Task: estimate the transition-state theory with Eckart tunneling on r2SCAN-D4//ωB97X-D3(BJ) result for the gas-phase reaction RuO4 + cyclo[NHSiH2NHSiH2] → RuO3(cyclo[NSiH2NHSiH2])(OH) (second reactant: a molecular model of a silazane ring of two Si; surface modeled: silicon nitride) (remark: not checked against measurements; a structure keeps a stray imaginary mode; spin-contaminated).
Answer: log10 of the rate constant in cm³ molecule⁻¹ s⁻¹ (100 °C, high-pressure limit) -29.4, log10 of the rate constant in cm³ molecule⁻¹ s⁻¹ (200 °C, high-pressure limit) -26.2, log10 of the rate constant in cm³ molecule⁻¹ s⁻¹ (300 °C, high-pressure limit) -24.0 and log10 of the rate constant in cm³ molecule⁻¹ s⁻¹ (400 °C, high-pressure limit) -22.5

Q: What does transition-state theory on r2SCAN+rVV10 give for MoO2Cl2 adsorbed on a full inhibitor layer of butyltrihydroxysilane (bound by Si(nBu)(OH)3 → SiC4H11O3* + ½ H2; 5.6 per nm²) on clean TiN(100) (1.78 nm² cell, gas at 10 Pa) (remark: not checked against measurements; with estimated vibrations)?
A: The log10 of the equilibrium fractional coverage by the intact molecule, ignoring reactions (400 °C) is -10.4.

Task: estimate the HSE06 (relaxed in HSE06) result for F on O's site in amorphous InGaZnO4 of low density (5.24 g/cm³) (at an O site originally bonded to Ga at 1.82 Å, Ga at 1.89 Å, Zn at 2.03 Å) (remark: a learned potential made the glass; not checked against measurements; one site in one model).
Answer: reaction energy of filling the O vacancy (negative if favourable) (from ½F2, charge 0 when empty and +1 when filled, Fermi level at the conduction band minimum) -4.68 eV and reaction energy of filling the O vacancy (negative if favourable) (from ½F2, charge +2 when empty and +1 when filled, Fermi level at the conduction band minimum) -4.30 eV

Task: estimate the LC-ωPBE-D3(BJ)/SMD//B3LYP-D4 result for the aqueous cleavage of the Ti-O bond of Ti(OH)3-OTi(OH)3 (a cluster model of TiO2) by HO2⁻ (keeping its O-O bond) (3 further explicit waters, etchant at 1 mol/L, a path on which the metal first binds the new group) (remark: this method missed its lab check; the metal has fewer neighbors than in many solids, so may react far more easily than its film; the metal may hold too few waters; ωB97M-V's barriers on metals are below measured ones; forms with a further bridge, which can be much lower, were left out).
Answer: Gibbs energy barrier at 25 °C (largest rise from the reactants or any minimum reached first) 43.1 kJ/mol and log10 of the Eyring rate per bond in s⁻¹ (25 °C, 1 mol/L of etchant) 5.2

Task: estimate the HSE06-D3(BJ)//r2SCAN+rVV10 with a CCSD(T) cluster correction result for the etch step (*Si)GeH(OH)2 + HCl(g) → *SiH + GeHCl(OH)2(g) (HCl breaking the last Ge-Si back bond) on Si(111), with one H on each top Si atom (1.15 nm² cell) (remark: not checked against measurements).
Answer: adsorption energy before reaction (negative if bound) -0.29 eV, reaction energy (from the separated reactants to the separated products) -0.22 eV, reaction energy (from the separated reactants to the adsorbed products, before desorption) -0.49 eV and desorption energy of the gaseous product 0.27 eV

Q: What does LC-ωPBE-D3(BJ)/SMD//B3LYP-D4 with no outer waters give for the aqueous-phase ligand substitution [Pd(H2O)4]²⁺ + C5H7O2⁻ → [Pd(C5H7O2)(H2O)2]⁺ + 2 H2O (ligand, in any protonation state: acetylacetonate) (remark: the same calculation in ωB97M-V/SMD missed its lab check; the method's mean absolute error on like measurements is 8.8 log units; a structure keeps a stray imaginary mode)?
A: The log10 of the binding constant at 25 °C is 28.1.

Q: What does PBEsol ΔSCF on r2SCAN+rVV10 geometries give for a C atom (bonded to 3 C and Ru; one of 2 alike) of intact adsorbed tricarbonyl(2,3-dimethylbutadiene)ruthenium on hydroxylated (-111) surface of monoclinic HfO2 with 2.3 terminal and 2.3 bridging OH groups per nm² (coverage 0.76 per nm²) (remark: not checked against measurements)?
A: The core-level C 1s binding-energy shift (relative to C bonded to 3 C and Ru in gaseous Ru(dmbd)(CO)3) is -0.20 eV.

Task: estimate the RPBE result for the Sc self-interstitial in ScSi [No. 63] (remark: the same calculation in r2SCAN missed its lab check on diffusion in compounds).
Answer: migration barrier (along a) 0.71 eV, activation energy of diffusion, formation plus migration (along a, stoichiometric crystal at 300 °C) 6.29 eV, migration barrier (along b) 1.51 eV, activation energy of diffusion, formation plus migration (along b, stoichiometric crystal at 300 °C) 7.09 eV, migration barrier (along c) 0.77 eV and activation energy of diffusion, formation plus migration (along c, stoichiometric crystal at 300 °C) 6.35 eV

Task: estimate the RPBE result for B solute atom at the Σ9 (114) symmetric tilt grain boundary about the [1-10] axis in body-centred cubic Mo (one solute atom per 0.84 nm²) (remark: only its sign in r2SCAN was checked against measurements).
Answer: Rice-Wang change in the work of separation per solute atom (negative if embrittling) (solute at its most stable site on either fracture surface) 0.51 eV

Q: What does optB88-vdW//rev-vdW-DF2 give for CH3C overlayer on HfN(100) with both Hf and N exposed (1.03 nm² cell) (remark: not checked against measurements; the program warned about an electronic state)?
A: The mean formation energy per adsorbate (6.8 per nm², against CH4(g) and H2(g)) is 2.75 eV, the mean formation energy per adsorbate (7.8 per nm², against CH4(g) and H2(g)) is 2.83 eV, the mean formation energy per adsorbate (8.8 per nm², against CH4(g) and H2(g)) is 2.92 eV and the mean formation energy per adsorbate (9.7 per nm², against CH4(g) and H2(g)) is 3.07 eV.

Q: What does harmonic transition-state theory on optB88-vdW//rev-vdW-DF2 give for the RhH(PF3)4* fragmentation step giving RhH(PF3)3* + PF3* on a RhAl(110) slab with an Al/Rh mixed termination (remark: the same calculation in rev-vdW-DF2 missed its lab check on barriers)?
A: The log10 of the forward rate constant in s⁻¹ (200 °C) is 7.1, the log10 of the forward rate constant in s⁻¹ (300 °C) is 8.2, the log10 of the forward rate constant in s⁻¹ (400 °C) is 8.9, the log10 of the backward rate constant in s⁻¹ (300 °C, per site at unit coverages) is -17.1 and the log10 of the reaction probability per collision from the gas (300 °C) is -3.1.

Q: What does transition-state theory on optB88-vdW//r2SCAN+rVV10 give for the reaction O-H* + MoO2(acac)2 → O-MoO2(acac)* + Hacac (MoO2(acac)2 = bis(acetylacetonato)dioxomolybdenum) on amorphous TiO2 with 4.1 OH per nm² (1.46 nm² cell, gas at 10 Pa) (remark: r2SCAN+rVV10 missed its lab check on sticking probabilities; a lower path may exist; a lower, reacted state exists; one patch of a glass that a learned potential made; the saddle may be that of another motion; with estimated vibrations)?
A: The Arrhenius activation energy of the reaction from the adsorbed state (250 °C) is 0.83 eV, the log10 of the rate constant of the reaction from the adsorbed state in s⁻¹ (250 °C) is 4.9, the log10 of the reverse rate constant in s⁻¹ (250 °C) is 5.1 and the log10 of the reaction probability per collision (250 °C) is 0.0.